r²SCAN+rVV10 predicts that a ZrSSe (Se-Zr-S from the bottom) on ZrSe2 bilayer sliding from AbC AcB to AbC BaC stacking (atomic planes listed from the bottom, A/B/C for anions, layers strained to share one in-plane unit cell) (remark: not checked against measurements) has an areal interlayer binding energy of the AbC AcB stacked bilayer of 16.63 meV/Å^2, a sliding barrier out of AbC AcB stacking of 13.93 meV per unit cell, an energy barrier per unit area for interlayer sliding away from AbC AcB stacking of 1.137 meV/Å^2, a sliding barrier out of AbC BaC stacking of 12.32 meV per unit cell and a maximum lateral shear stress between the layers, starting from AbC AcB stacking of 258 MPa.
rev-vdW-DF2 gives 3L-WS2 in the AbA-BcB-AbA configuration (site order: bottom to top, uppercase = anion) (remark: not checked against measurements; this method probably binds layers somewhat too strongly) an interlayer binding energy per unit area per interface of 22.44 meV/Å^2.
rev-vdW-DF2 gives a PtSSe (Se-Pt-S from the bottom) on HfS2 bilayer sliding from AbC AbC to AbC BcA stacking (atomic planes listed from the bottom, A/B/C for anions, layers strained to share one in-plane unit cell) (remark: not checked against measurements; sensitive to the choice of valence shells) an AbC AbC-stacked interlayer binding energy of 19.29 meV/Å^2, an interlayer sliding barrier out of the AbC AbC stacking of 25.25 meV per unit cell, an areal sliding energy barrier out of AbC AbC stacking of 2.222 meV/Å^2, an interlayer sliding barrier out of the AbC BcA stacking of 7.63 meV per unit cell and an ideal interlayer shear strength for sliding from AbC AbC stacking of 479 MPa.
DFT (LDA) predicts that a bilayer of MoSiGeN4 (N-Ge-N-Mo-N-Si-N from the bottom) on MoSiGeN4 (N-Si-N-Mo-N-Ge-N from the bottom) sliding from AbBcBbA BaAcAaB to AbBcBbA CbBaBbC stacking (sites lettered from the bottom, anions in capitals) (remark: not checked against measurements; the LDA lacks long-range dispersion) has an interlayer binding energy (in AbBcBbA BaAcAaB stacking) of 11.83 meV/Å².
DFT (LDA) gives a parallel bilayer of GaSe sliding from AbbA BccB to AbbA CaaC stacking (at -2% biaxial strain, sites lettered from the bottom, anions in capitals) (remark: not checked against measurements; the LDA lacks long-range dispersion) a layer-layer binding energy of 8.62 meV/Å^2.
rev-vdW-DF2 predicts that a 4-layer stack of H-MoTe2 in AbA CaC AbA BcB stacking (site order: bottom to top, uppercase = anion) (remark: not checked against measurements; sensitive to the choice of valence shells) has an interlayer binding energy per unit area per interface of 22.77 meV/Å^2.
optB86b-vdW gives an antiparallel bilayer of CdI2-type ZnBr2 on ZrSe2 sliding from AbC AcB to AbC BaC stacking (atomic planes listed from the bottom, A/B/C for anions, layers strained to share one in-plane unit cell) (remark: not checked against measurements; sensitive to the choice of valence shells) an areal interlayer binding energy of the AbC AcB stacked bilayer of 19.18 meV/Å^2, a sliding barrier out of AbC AcB stacking of 18.53 meV per unit cell, an energy barrier per unit area for interlayer sliding away from AbC AcB stacking of 1.520 meV/Å^2, a sliding barrier out of AbC BaC stacking of 7.65 meV per unit cell and a maximum lateral shear stress between the layers, starting from AbC AcB stacking of 318 MPa.
DFT (LDA) predicts that WSSe bilayer sliding from AbA BcB to AbA CaC stacking, lower layer Se-W-S and upper layer S-W-Se from the bottom (biaxial strain of -2%, stacking sequence read from the bottom up, capital letters denote anions) (remark: not checked against measurements; the LDA lacks long-range dispersion) has a layer-layer binding energy of 12.45 meV/Å^2.
rev-vdW-DF2 gives two parallel MoSi2N4 layers sliding from AbBcBbA BcCaCcB to AbBcBbA CaAbAaC registry (biaxial strain of -4%, stacking sequence read from the bottom up, capital letters denote anions) (remark: not checked against measurements; this method probably binds layers somewhat too strongly) a layer-layer binding energy of 23.00 meV/Å^2, an interlayer sliding barrier of 8.27 meV per unit cell and an interlayer sliding barrier per unit area of 1.229 meV/Å^2.
rev-vdW-DF2 gives an antiparallel bilayer of CdCl2 on HfSe2 sliding from AbC AcB to AbC BaC stacking (sites lettered from the bottom, anions in capitals, strained to a common lattice) (remark: not checked against measurements; sensitive to the choice of valence shells) an areal interlayer binding energy of the AbC AcB stacked bilayer of 14.68 meV/Å^2, a sliding barrier out of AbC AcB stacking of 16.55 meV per unit cell, an energy barrier per unit area for interlayer sliding away from AbC AcB stacking of 1.348 meV/Å^2, a sliding barrier out of AbC BaC stacking of 8.44 meV per unit cell and a maximum lateral shear stress between the layers, starting from AbC AcB stacking of 288 MPa.
DFT (LDA) gives a parallel bilayer of H-WTe2 on GaS sliding from AbbA BcB to AbbA CaC stacking (sites lettered from the bottom, anions in capitals, strained to a common lattice) (remark: not checked against measurements; the LDA lacks long-range dispersion) an interlayer binding energy (in AbbA CaC stacking) of 11.30 meV/Å².
rev-vdW-DF2 gives a stack of MoSe2, WSe2 and WSe2 (bottom to top) in AbA BcB AbA stacking (atomic planes listed from the bottom, A/B/C for anions, layers strained to share one in-plane unit cell) (remark: not checked against measurements; sensitive to the choice of valence shells) an interlayer binding energy per unit area per interface of 22.39 meV/Å^2.